Computed values

Within PBEsol, a Pb dopant on a Si site in MgSiO3 post-perovskite in No. 63 (16.7% Pb) is found to have a calculated largest energy gap near the Fermi level of 2.424 eV and a calculated highest occupied to lowest unoccupied eigenvalue gap of 2.424 eV. Experimentally, undoped MgSiO3 (enstatite, Pbca) has a band gap of 8.8 eV (300 K, normal-incidence specular reflectance). Ru2CoNi in R-3m was studied in PBEsol, where its lowest zone-center optical phonon frequency (negative if imaginary) equals 103.8 cm^-1. Within r2SCAN+rVV10, a Sb dopant on a Hf site in Hf2S in No. 194 (1 in 16) is found to have a substitution energy E_sub of 1.66 eV. Within r2SCAN, a neutral In-on-Ir antisite defect in IrInO4 in No. 13 (24-atom cell) is found to have an average outward movement of the atoms coordinating the defect site of 0.162 Å and a maximum atomic displacement in the host lattice of 0.241 Å. Within LDA, the (100) MgRh2Zn2 surface in No. 127 (13.8 Å film) is found to have a mean density of states in a window of roughly ±0.2 eV centred on EF of 0.465 states/eV per atom. Within r2SCAN, a neutral Br monovacancy in Ba2AuO2Br in No. 166 (24-atom cell) is found to have a total spin magnetic moment of the cell of 1 μ_B and a maximum local spin moment of 0.013 μ_B. Within r2SCAN, a neutral Mn-on-Fe antisite defect (next to 12 Ni) in MnFe3Ni8 in No. 22 (36-atom cell) is found to have a mean density of states in a window of roughly ±0.4 eV centred on EF of 0.676 states/eV per atom, a near-EF spin polarization of -56.27 %, a total spin magnetic moment of the cell of 53.42 μ_B and a maximum local spin moment of 3.545 μ_B. Within MACE-MPA-0 (machine-learned potential), a neutral C monovacancy (site 3 of 3) in Zr2CN in No. 156 (36-atom cell, from the pure elements) is found to have an energy of formation of 1.47 eV. Within PBEsol+DMFT, the (110) half-Heusler MnRhSb surface (6.4 Å film) is found to have a calculated energy gap of 0.00 eV. Li4UO5 in No. 87 was studied in PET-OMat-S (machine-learned potential), where its atomic volume equals 10.2 Å³/atom. A neutral O interstitial in LaTl5S4 in P-1 (30-atom cell, from the pure elements) was studied in r2SCAN+rVV10, where its energy of formation equals -0.55 eV. ordered Ga0.25Al0.75As0.25Sb0.75 in No. 156 was studied in HSE06, where its calculated highest occupied to lowest unoccupied eigenvalue gap equals 0.194 eV. CoPtSi in No. 216 was studied in r2SCAN (remark: doubtful: it includes the strain energy of another functional's geometry), where its formation energy equals -0.51 eV atom⁻¹. A K dopant on a Ca site in Ca4Bi6O13 in No. 6 (1 in 8) was studied in r2SCAN, where its total spin magnetic moment of the cell equals 1 μ_B and its maximum local spin moment equals 0.229 μ_B. Within PBEsol, a neutral Te monovacancy in Cs2TeCl4I2 in No. 139 (36-atom cell, from the pure elements) is found to have an energy of formation of 4.72 eV. Within MGGAC, TaCo2 in No. 227 is found to have a maximum local spin moment of 1.461 μ_B. Within PBEsol+DMFT, the (100) ScMnRuSi2 surface in No. 119 (3.9 Å film) is found to have a calculated energy gap of 0.00 eV. Within r2SCAN, the (001) Sr2Sn surface in No. 62 (5.0 Å film) is found to have an IP of 1.90 eV. Within BEEF-vdW, Ti8FeCo7 in Fd-3m (far pair) is found to have a mean density of states in a window of roughly ±0.4 eV centred on EF of 0.958 states/eV per atom, a near-EF spin polarization of 31.15 %, a total spin magnetic moment of the cell of 12.49 μ_B and a maximum local spin moment of 1.022 μ_B. O substituting for B in Co20Al3B6 in Fm-3m (1 in 6) was studied in r2SCAN, where its lattice constant a equals 10.45 Å, its mean dopant-site bond length (CN = 8) equals 2.102 Å and its atomic volume change ΔΩ/Ω0 equals 1.377 %. the (001) BiGaO3 surface in No. 14 (11.3 Å film) was studied in r2SCAN+rVV10, where its E_surf equals 0.64 J/m^2. A Bi dopant on an Al site in B2 RhAl (1 in 16) was studied in TM, where its mean density of states in a window of roughly ±0.4 eV centred on EF equals 0.495 states/eV per atom. Within LDA, the (101) surface of Mg3IrAu2 in P4/mmm (15.0 Å film) is found to have a WF of 4.24 eV. Pt2BiSbSe2 in No. 6 was studied in BEEF-vdW, where its atomic volume equals 24.3 Å³/atom.